Simulation summary

We ran hybrid DFT (HSE06) on ordered Sc0.25Al0.75N (#160) ((11-20) in-plane biaxial strain of -0.75%) and found that its lattice constant c is 31.21 Å, its density is 3.357 g/cm³, its mean distance to the nearest neighbour is 1.901 Å, its shortest distance from Sc to its first shell of neighbours is 2.003 Å, its longest distance from Sc to its first shell of neighbours is 2.126 Å and its strain normal to the (11-20) plane is 0.477 %.
We ran DFT (r2SCAN) on TiMoRu2 (#123) ((100) in-plane biaxial strain of +0.8%) and found that its lattice constant c is 6.600 Å, its density is 9.772 g/cm³, its mean distance to the nearest neighbour is 2.646 Å, its shortest distance from Ti to its first shell of neighbours is 2.611 Å, its longest distance from Ti to its first shell of neighbours is 2.611 Å and its strain normal to the (100) plane is -0.604 %.
We ran DFT (PBEsol) on Cr3GaC2 (#194) (under uniaxial strain of -0.5% in the [11-20] direction) and found that its lattice constant c is 17.01 Å, its density is 6.907 g/cm³, its mean distance to the nearest neighbour is 2.058 Å, its shortest distance from C to its first shell of neighbours is 1.915 Å, its longest distance from C to its first shell of neighbours is 2.042 Å and its mean transverse strain is 0.129 %.
When Pd4Ni (#166) (non-spin-polarized) is calculated with DFT (r2SCAN) (remark: doubtful: two programs disagree under PBEsol), the lattice constant c is 32.58 Å.